DFT results

compound  system  theory  Si–Si(leaving group) distance [angstrom]  length of the new Si-F bond [angstrom]  angle between the newly formed bond and the leaving-group bond [deg]
first intermediate in the aqueous cleavage of the Si-Si bond of SiH2-Si on an edge of a ten-atom cage cut from silicon and capped with H, as on a (100) face (a cluster model of silicon) by HF2⁻ with NH4⁺  3 further explicit waters, etchant at 1 mol/L, its parts already together, associative path; at this point: adduct  B3LYP-D4/C-PCM  2.503  1.865  172